Calculated properties

HSE06@PBE gives a (010) slab of ZnCl2 (Pna2_1) (slab thickness = 7.8 Å) a calculated bandgap energy of 5.28 eV.
GGA-PBE predicts that germanium incorporated on the aluminum sublattice in In2AlSb3 (I-4m2) (sublattice concentration 1/5) has a calculated ε(lowest unoccupied) − ε(highest occupied) of 0.000 eV and a calculated largest gap near EF of 0.209 eV.
DFT-LDA predicts that a (001) slab of BaAg2TiSe4 (I222) (slab thickness = 4.2 Å) (remark: doubtful: it includes the strain energy of another functional's geometry) has a specific surface energy of 0.46 J m-2.
r²SCAN gives a neutral O vacancy in ScAgO2 (P63/mmc) (32-atom cell, from the pure elements) (remark: doubtful: it includes the strain energy of another functional's geometry) a formation energy E_f of 5.00 eV.
r²SCAN predicts that scandium incorporated on the zirconium sublattice in BaZrO3 (I4/mcm) (sublattice concentration 1/6) (remark: doubtful: the moment doesn't fit the electron count, so bands are partly filled on this k-mesh) has a total magnetic moment per cell of 0.770 μ_B and a largest local spin magnetic moment μ_spin of 0.068 μ_B.
SevenNet-l3i5 (machine-learned potential) gives ScZnAlO4 (R3m) (remark: without LO-TO splitting) a highest phonon wavenumber at q = 0 (without LO–TO splitting) of 676 cm-1.
LAK gives Na3AgIn2 (Fd-3m) (remark: doubtful: the average over energy may be far from the value at the Fermi level itself, and can even change the other way) a mean density of states in a window of roughly ±0.4 eV centred on EF of 0.333 states/eV per atom.
PET-OMAD-S+D3(BJ) (machine-learned potential) gives MoSeTe (P63mc) a C44 of 29.31 GPa and a ν_VRH of 0.265.
MACE-MPA-0 (machine-learned potential) predicts that a neutral cadmium-on-magnesium antisite (site 1 of 2) in Mg2CdZn3O6 (P3m1) (relative to the pure elements, supercell of 36 atoms) has a formation energy E_f of 3.29 eV.
GGA-PBE predicts that a (101) slab of PtGe4 (P4/nbm) (slab thickness = 5.7 Å) has a WF of 4.30 eV.
GGA-PBEsol predicts that the neutral lithium interstitial in rosiaite-type SrSb2O6 (relative to the pure elements, supercell of 27 atoms) has a formation energy E_f of -0.76 eV.
r²SCAN+D3(BJ) gives silver incorporated on the zinc sublattice (site 2 of 2) in Cd2HgZn2S5 (R3m) (sublattice concentration 1/8) (remark: doubtful: it includes the strain energy of another functional's geometry) a substitutional energy of 2.41 eV.
DFT-LDA predicts that Ba6SiGeO10 (I-42m) has a me* of 0.44 m_0.
PBE+D3(BJ) predicts that MoReS3Se (P3m1) (remark: doubtful: the cell's symmetry or starting geometry may have kept it from a lower structure) has a mean density of states in a window of roughly ±0.4 eV centred on EF of 0.373 states/eV per atom.
AM05 gives a neutral bismuth vacancy in half-Heusler LiMgBi (relative to the pure elements, supercell of 24 atoms) a formation energy E_f of 2.70 eV.
GGA-PBEsol predicts that a (001) slab of ZrNb (P2_1/m) (slab thickness = 22.6 Å) has a specific surface energy of 1.81 J m-2.